DFT results

Formula, Case, Method, Remark, Result
"slab model of the tetragonal ZrO2 (110) surface (P42/nmc, free-standing, 6 cation layers)", "indexed to lattice parameters 3.6, 3.6 and 5.2 Å, peroxo groups on both faces, from 1 added O per 26 Å² cell on each", r2SCAN+rVV10, not checked against measurements; it may have no barrier to the lower form; only metastable; the k-mesh can miss a band edge, "χ (bulk CBM, two-surface average) 3.51 eV"
a free-standing (010) film of 6 cation layers cut from antipolar orthorhombic (Pbca) HfO2, "indexed on a 10.0 × 5.2 × 5.0 Å cell, in-plane lattice relaxed, with areas as cut, bare", one-shot HSE06 on r2SCAN+rVV10 orbitals and geometries, not checked against measurements; the k-mesh can miss a band edge, "χ (bulk CBM, two-surface average) 3.89 eV"
"slab model of the tetragonal Hf0.5Zr0.5O2 (100) surface (P42/nmc, free-standing, 12 cation layers)", "hkl relative to a 3.6 Å × 3.6 Å × 5.2 Å cell, alternating Hf and Zr cation planes, unpassivated", one-shot HSE06 on r2SCAN+rVV10 orbitals and geometries, not checked against measurements; it may have no barrier to the lower form; only metastable; the k-mesh can miss a band edge, electron affinity χ referenced to the bulk CBM on the side with the higher vacuum level 1.74 eV; electron affinity measured from the bulk EC to the lower of the two surface vacuum levels 0.90 eV